{"formula": "ordered Mg₀.₇₅Cd₀.₂₅Te", "sg": "P-43m", "case": "P atom occupying a Cd lattice site (PCd), alloy with an ordered atomic arrangement", "xc": "DD-RSH-CAM", "remark": "a charge may not be stable", "E_ZPL (hole capture, initial charge 0) [eV]": 1.80, "relaxation energy for hole capture in charge state 0 [eV]": 0.90, "average phonon energy for hole capture in charge state 0 [meV]": 24, "S (Huang–Rhys, lower bound) for h⁺ capture at q = 0": 37.8, "classical hole capture barrier (q = 0) [eV]": 0.22, "E_em (radiative h⁺ capture, initial charge 0) [eV]": 0.90}